Calculated properties

Calculations on an O vacancy with two H inside, in amorphous InGaZnO (cation ratio In:Ga:Zn = 1:3:6) (Fermi level at the conduction band minimum (CBM), statistics over 8 possible electron trap sites) with DD-PBE0 (remark: a learned potential made the glass; not checked against measurements) yield a share of sites whose stable charge is 0 of 88 % and a share of sites whose stable charge is +2 of 12 %.

Calculations on the reaction O-H* + MoCl5 → O-MoCl4* + HCl at a full inhibitor layer of (dimethylamino)trimethylsilane (bound by SiMe3(NMe2) + H* → SiC3H9* + C2H7N; 3.4 per nm²), less one molecule per cell, on amorphous TiO₂ film surface with an areal OH density of 4.1/nm² (in-plane cell area 1.46 nm², pressure of the gas 10 Pa) with transition-state theory on rev-vdW-DF2//r2SCAN+rVV10 (remark: not checked against measurements; one patch of a glass that a learned potential made; with estimated vibrations) yield a log10 of the rate constant of the reaction from the adsorbed state in s⁻¹ (400 °C) of 7.4.

With PBE0-D3(BJ)//ωB97X-D3(BJ), we obtain for CrF₄⁺ formation from gas-phase CrOF₄ (e⁻ + CrOF₄ → CrF₄⁺ + O + 2e⁻) (remark: not checked against measurements; the double hybrid and the other functionals disagree) a thermochemical threshold energy at 0 K of 13.34 eV.

Calculations on an excess chlorine atom in a-WN (mean of the supercells, without zero-point correction) with r2SCAN meta-GGA (remark: not checked against measurements; leaves out a cell with no converged saddle; for H in metallic glasses such barriers are mostly above the measured ones; a learned potential made the glass) yield an activation energy of permeation (per atom, from Cl2 gas) of 4.99 eV.

Calculations on CHCHC* → CHC* + CH* on Al-terminated γ-TiAl(110) with r2SCAN+rVV10//rev-vdW-DF2 (remark: the same calculation in rev-vdW-DF2 missed its lab check; the slab's lower magnetic state isn't used) yield an activation barrier from the adsorbed reactant of 0.45 eV.

Calculations on the reaction O-H* + SiH2(NEt2)2 → O-SiH2(NEt2)* + HNEt2 (SiH2(NEt2)2 = bis(diethylamino)silane) at a full inhibitor layer of (dimethylamino)trimethylsilane (bound by SiMe3(NMe2) + H* → SiC3H9* + C2H7N; 0.7 per nm²) on methylated amorphous SiO₂ with 2.8 Si-CH₃/nm² and 1.4 OH/nm² (model of SiOCH) (1.45 nm² supercell) with optB88-vdW//r2SCAN+rVV10 (remark: not checked against measurements; one patch of a glass that a learned potential made; the by-product is still bonded; the slab may have a lower form) yield a reaction energy (from the separated reactants to an intermediate that still holds the by-product) of -1.01 eV.

With B2GP-PLYP-D3(BJ)//ωB97X-D3(BJ), we obtain for the gas-phase dissociative ionization e⁻ + HfBr(NMe2)3 → HfBr(NMe2)2⁺ + NMe2 + 2 e⁻ (remark: not checked against measurements) a thermochemical threshold energy at 0 K of 10.22 eV.

With B2GP-PLYP-D3(BJ)//ωB97X-D3(BJ), we obtain for electron-impact ion-pair formation from gas-phase RuFCl₃ giving RuFCl₂⁺ and Cl⁻ (remark: not checked against measurements; a ground state's spin is unsure) a thermochemical threshold energy at 0 K of 8.59 eV.

Calculations on N₂H₄(ads) → 2 NH₂(ads) on Ir(111) with 13.6 preadsorbed F atoms per nm² (surface cell area 1.03 nm²) with rev-vdW-DF2 (remark: not checked against measurements) yield a reaction energy (each species adsorbed separately) of 0.14 eV.

Calculations on an erbium-for-gallium substitution (ErGa) in monoclinic gallium oxide (4i Wyckoff site, 6 O neighbours, mean distance 2.00 Å) with r2SCAN with HSE06 band edges yield an only stable charge of 0.00 e.

Calculations on the gas-phase reaction SiCl(CH3)3 → SiCl(CH2)(CH3)2 + H with ωB97M-V//PBE0-D3(BJ) (remark: not checked against measurements) yield a reaction enthalpy at 298 K of 426.4 kJ/mol.

With B2GP-PLYP-D3(BJ)//ωB97X-D3(BJ), we obtain for the gas-phase dissociative electron attachment e⁻ + SbMe2(NCO) → SbMe2⁻ + NCO (remark: not checked against measurements) a thermochemical threshold energy at 0 K of 2.84 eV.

Calculations on an osmium-for-silicon substitution (OsSi) in beta-silicon nitride (μ_tot(q = -1) = 1 μB, μ_tot(q = -2) = 0 μB, q = -2 in a metastable atomic configuration) with r2SCAN meta-GGA (remark: one charge is never the lowest (negative U); a lower electronic state was found; such values missed their lab check) yield a relaxation energy (charge -1, from the geometry of charge -2) of 0.80 eV, a Huang Rhys factor (charge -1, from the geometry of charge -2) of 23, an effective phonon energy (charge -1, along the -1/-2 configuration coordinate) of 28 meV, a relaxation energy (charge -2, from the geometry of charge -1) of 0.74 eV, a Huang Rhys factor (charge -2, from the geometry of charge -1) of 21 and an effective phonon energy (charge -2, along the -1/-2 configuration coordinate) of 27 meV.

Calculations on RbTe₆ (space group C2/c, #15) (r2SCAN cell and atomic positions, with c > a > b) with r2SCAN + Boltzmann transport with a constant mean free path (remark: not checked against measurements; without dispersion, so weakly bound layers or chains may lie too far apart) yield a transverse orbital magnetoresistance Δρ/ρ (averaged over three axes, with field times mean free path at 100 T nm) of 2.5 %, a transverse orbital magnetoresistance Δρ/ρ (averaged over three axes, with field times mean free path at 1000 T nm) of 130 %, a longitudinal orbital magnetoresistance Δρ/ρ (averaged over three axes, with field times mean free path at 100 T nm) of 1.4 % and a longitudinal orbital magnetoresistance Δρ/ρ (averaged over three axes, with field times mean free path at 1000 T nm) of 53 %.

Calculations on the reaction [C2H3O2]* + MoOCl4 → Cl* + [C2H3O2]MoOCl3* at a full inhibitor layer of acetic acid (bound by AcOH → C2H3O2* + ½ H2; 5.6 per nm²) on bare TiN(100) (1.78 nm² cell) with optB88-vdW//r2SCAN+rVV10 (remark: not checked against measurements; an unconfirmed saddle; the adsorbed precursor is ionized, so this holds only at about one per cell) yield an activation barrier (from the adsorbed state) of 2.20 eV.

With HSE06 on r2SCAN+rVV10 geometries, we obtain for the P21/c monoclinic phase of Hf₀.₅Zr₀.₅O₂ with In dopants on 3.12% of cation sites and Ta co-dopants on 3.12% (cell and ions relaxed to zero stress, single Hf₁₅Zr₁₅InTaO₆₄ SQS cell) (remark: not checked against measurements) an energy relative to the polar Pca21 phase of -62.4 meV per formula unit.

Calculations on a Zn atom (bonded to 4 O at 1.87 to 2.04 Å) in amorphous InGaZnO4 (cooled at 3 K/ps) (defect-free, quenched sample 3) with HSE06 on r2SCAN geometries (remark: such values missed their lab check; a learned potential made the glass) yield a quadrupole coupling C_Q of ⁶⁷Zn of -27.3 MHz.

With r2SCAN meta-GGA, we obtain for ZrO₂ in the tetragonal P42/nmc structure with Bi replacing 18.8% of the cations, charge-balanced by vacancies on 4.69% of the O sites (cell and ions relaxed to zero stress, single Zr₂₆Bi₆O₆₁ SQS cell) (remark: not checked against measurements; the tetragonal cell is distorted, and is tetragonal only on average; the cell is held, and may deform if free) a mean optical permittivity of 5.31.

Calculations on the short-circuited Ru/wz-ZnO/Ru heterostructure with all layers (0001)-oriented (8 cation planes thick, hcp Ru strained to fit the film, abrupt single-domain model) with LDA on r2SCAN+rVV10 geometries (remark: the same calculation in r2SCAN+rVV10 missed its lab check; carriers spilled into the film in r2SCAN+rVV10, so barriers and fields reflect a pinned band edge, not the interface; includes any change in the interface's bonding) yield a change in the electron barrier on polarization switching (pointing away from the electrode minus toward it) of -0.90 eV.

With r2SCAN+rVV10, we obtain for a shorted capacitor of polar (Pca21) Hf0.5Zr0.5O2 (111) between Ru(0001) electrodes (6 cation planes thick, ordered alloy, at -1% biaxial strain, hcp Ru strained to fit the film, abrupt single-domain model, polarization counted from cubic fluorite) (remark: the same calculation in HSE06 missed its lab check) an electron barrier (interface that the polarization points away from) of 1.81 eV, an electron barrier (interface that the polarization points toward) of 2.04 eV, a hole barrier (interface that the polarization points away from) of 2.80 eV and a hole barrier (interface that the polarization points toward) of 2.57 eV.

Calculations on an O atom (neighbours Ga at 1.86 Å (which has 3 O), Zn at 1.97 Å (4 O), In at 2.15 Å (5 O); 2.86 Å from the defect) at an O vacancy (charge +1; the missing O was bonded to 1 Ga and 2 Zn; nearest metals Ga at 1.7 Å, Zn at 2.0 Å, Zn at 2.1 Å, Zn at 3.0 Å and Ga at 3.5 Å) in amorphous In-Ga-Zn oxide (In:Ga:Zn = 2:1:3) with LAK on r2SCAN geometries (remark: a learned potential made the glass; this form is never the stable one in HSE06) yield a net s spin on the atom (in its PAW sphere) of 0.005 electrons and a net p spin on the atom (in its PAW sphere) of 0.054 electrons.

With HSE06 hybrid DFT, we obtain for V_O near the interface of orthorhombic Hf₀.₅Zr₀.₅O₂ with its (100) face on amorphous SiO₂ (4.5 Å into the orthorhombic Hf0.5Zr0.5O2 from interface 1, at a site bonded to 2 Hf + 1 Zr, Fermi level at the VBM of orthorhombic Hf0.5Zr0.5O2, against O2 molecules) (remark: one site in one model; not checked against measurements) a formation energy (charge +2) of -1.74 eV, a formation energy (charge +1) of 2.26 eV and a formation energy (charge 0) of 6.45 eV.

With r2SCAN+rVV10//rev-vdW-DF2, we obtain for CO_ads on molybdenum (110) (remark: the same calculation in rev-vdW-DF2 missed its lab check) an adsorption energy (negative if bound) of -2.17 eV and a formation energy (against CH4(g), H2O(g) and H2(g)) of 0.90 eV.

Calculations on the model's 64 Ga atoms bonded to four N in the GaN in a stack of SiO₂/GaN(1-100) with PBEsol on HSE06 geometries (remark: atoms' shifts narrowly missed their lab check; one small model of the interface) yield a mean initial-state Ga 2p binding-energy shift (relative to the mean line inside the GaN) of 0.05 eV, a lowest initial-state Ga 2p binding-energy shift (relative to the mean line inside the GaN) of -0.13 eV and a highest initial-state Ga 2p binding-energy shift (relative to the mean line inside the GaN) of 0.55 eV.